{"compound": "TaMoN2", "space_group": "P321", "method": "DFT-HSE06", "density of states within about 0.4 eV of the Fermi level [states/eV per atom]": 0.354}
{"compound": "MnGaGe", "space_group": "P4/nmm", "system": "-1.2% (100) biaxial strain", "method": "PET-OMat-S (machine-learned potential)", "remark": "without LO-TO splitting", "highest zone-center phonon [cm⁻¹]": 270}
{"compound": "YScS3", "space_group": "C2/m", "method": "rVV10", "bulk modulus [GPa]": 39}
{"compound": "Na3Ti2CoO6", "space_group": "C2/m", "method": "DFT-r2SCAN", "formation energy [eV per atom]": -2.52}
{"compound": "In5Sn", "space_group": "Cmmm", "method": "DFT-HSE06", "remark": "without LO-TO splitting", "highest zone-center phonon [cm⁻¹]": 107}
{"compound": "ZrSc2Pt3Pd3In3", "space_group": "Imm2", "method": "MACE-MPA-0 (machine-learned potential)", "remark": "doubtful: the cell and its end members may not have kept one structure", "energy of mixing from ScPtPdIn and ZrPtPdIn in the F-43m structure [meV/atom]": 1.067}
{"compound": "Ge5Sn3", "space_group": "R3m", "method": "SevenNet-l3i5 (machine-learned potential)", "formation energy [eV per atom]": 0.02}
{"compound": "Nb2GaP", "space_group": "R-3m", "method": "DFT-PBEsol", "bulk modulus [GPa]": 151}
{"compound": "BiAlPAs", "space_group": "Cc", "method": "DFT-r2SCAN", "volume [Å³ per atom]": 25.4}
{"compound": "InGaSe2", "space_group": "P-1", "method": "DFT-r2SCAN", "hole mass (harmonic mean over directions) [m_e]": 0.362, "shear modulus (Hill average) [GPa]": 11.08, "Young's modulus (Hill average) [GPa]": 27.47, "highest zone-centre vibration of the computed cell [cm⁻¹]": 281.4, "Poisson's ratio (Hill average)": 0.240, "longitudinal speed of sound in a polycrystal [km/s]": 2.517}
{"compound": "Ga4AlAs3N2", "space_group": "C2", "system": "at 4 GPa", "method": "HISS", "volume [Å³ per atom]": 16.3}
{"compound": "Sc3C", "space_group": "R-3c", "method": "DFT-PBEsol", "bulk modulus [GPa]": 84}
{"compound": "LuAgO2", "space_group": "P63/mmc", "method": "DFT-PBEsol", "lowest optical phonon at the zone centre (negative if imaginary) [cm⁻¹]": 22.56, "mean electronic relative permittivity": 5.418, "long-wavelength refractive index (mean over directions)": 2.328, "birefringence (extraordinary less ordinary index)": -0.086}
{"compound": "AgGaS2", "space_group": "C2/m", "method": "PBE0", "calculated band gap [eV]": 2.42, "lab value": "AgGaS2 (phase not stated): band gap = 2.7 eV (direct)"}
{"compound": "Ag2CdSiS2Se2", "space_group": "Fmm2", "method": "DFT-HSE06", "calculated smallest direct gap [eV]": 1.719}
{"compound": "PtNiGeSi", "space_group": "Pmn21", "method": "DFT-HSE06", "calculated band gap [eV]": 0.00}
{"compound": "MgCdSSe", "space_group": "Pmm2", "system": "+1.6% biaxial strain in the (010) plane", "method": "DFT-r2SCAN", "lattice constant a [Å]": 4.240, "lattice constant b [Å]": 4.132, "lattice constant c [Å]": 5.961, "density [g/cm³]": 3.939, "mean distance to the nearest neighbour [Å]": 2.529, "shortest distance from Mg to its first shell of neighbours [Å]": 2.488}
{"compound": "TeS2", "space_group": "R-3m", "system": "uniaxially strained by +3.6% along [11-20]", "method": "r2SCAN+D3(BJ)", "energy relative to the unstrained cell [meV/atom]": 8.179, "uniaxial stress, positive in tension [GPa]": 2.882}
{"compound": "Cu2InAlS4", "space_group": "I-42m", "method": "OFR2", "calculated smallest direct gap [eV]": 0.640}
{"compound": "MgCd2Zn3Te6", "space_group": "Cm", "method": "DFT-PBEsol", "remark": "without LO-TO splitting", "highest zone-center phonon [cm⁻¹]": 266}
{"compound": "V4GaSnC2", "space_group": "P-6m2", "method": "r2SCAN+SOC", "formation energy [eV per atom]": -0.49}
{"compound": "ordered Rb1.5K0.5Se", "space_group": "P-4m2", "method": "DFT-PBEsol", "remark": "without LO-TO splitting", "highest zone-center phonon [cm⁻¹]": 117}
{"compound": "SOCl2", "space_group": "P21/m", "system": "at 4 GPa", "method": "r2SCAN+D3(BJ)", "volume [Å³ per atom]": 19.4}
{"compound": "ordered Sn0.5Ge0.5", "space_group": "P-6m2", "system": "uniaxially strained by +0.75% along [0001]", "method": "DFT-r2SCAN", "density of states within about 0.2 eV of the Fermi level [states/eV per atom]": 0.024, "energy relative to the unstrained cell [meV/atom]": 0.579, "uniaxial stress, positive in tension [GPa]": 0.882}
{"compound": "Ga2InAsSb2", "space_group": "Imm2", "system": "ε = +4.5% along [001], all other strain components zero", "method": "N12", "remark": "without LO-TO splitting", "highest zone-center phonon [cm⁻¹]": 215}
{"compound": "HfTi3Si2C6", "space_group": "P3m1", "system": "+1.5% (0001) biaxial strain", "method": "DFT-r2SCAN", "calculated smallest direct gap [eV]": 1.240}
{"compound": "Cu5Si", "space_group": "R32", "method": "DFT-HSE06", "lowest optical phonon at the zone centre (negative if imaginary) [cm⁻¹]": 96.38}
{"compound": "SnPbSi", "space_group": "P-3m1", "method": "DFT-HSE06", "formation energy [eV per atom]": 0.38}
{"compound": "Ac2YTl3Te6", "space_group": "C2/m", "system": "-1% (010) biaxial strain", "method": "DFT-HSE06", "lattice constant a [Å]": 8.046, "lattice constant b [Å]": 14.15, "lattice constant c [Å]": 8.499, "density [g/cm³]": 6.949, "mean distance to the nearest neighbour [Å]": 3.233, "shortest distance from Te to its first shell of neighbours [Å]": 3.121}
{"compound": "Ga3Al2AsBi4", "space_group": "Imm2", "system": "at the lattice parameters of Ga3Al2AsSb4", "method": "DFT-r2SCAN", "density of states within about 0.2 eV of the Fermi level [states/eV per atom]": 0.017}
{"compound": "TiTaGe2", "space_group": "Pmmm", "method": "DFT-PBEsol", "volume [Å³ per atom]": 16.0}
{"compound": "Al3P2As", "space_group": "C222", "system": "at 1.5 GPa", "method": "DFT-HSE06", "calculated band gap [eV]": 2.00}